DFT results

Q: What does DFT (r2SCAN) give for a Ga atom (bonded to 4 O at 1.82 to 1.88 Å) (the higher in coupling of 2 such) in low-density amorphous InGaZnO₄ (5.24 g/cm³) (non-defective cell, melt-quench realization 3) (remark: such values missed their lab check; a learned potential made the glass)?
A: The ⁷¹Ga quadrupole coupling constant (C_Q) is 15.6 MHz and the η (EFG) is 0.57.

Q: What does HSE06-D3(BJ)//r²SCAN+rVV10 give for tetraisopropoxohafnium adsorbed on a full inhibitor layer of (dimethylamino)trimethylsilane (bound by SiMe3(NMe2) + H* → SiC3H9* + C2H7N; 2.8 per nm²), less one molecule per cell, on amorphous SiO2 with 4.1 OH per nm² (1.45 nm² cell) (remark: not checked against measurements; crowded by its periodic images; one patch of a glass that a learned potential made; the slab has a lower form)?
A: The molecular ΔE_ads (negative for binding) is -0.96 eV.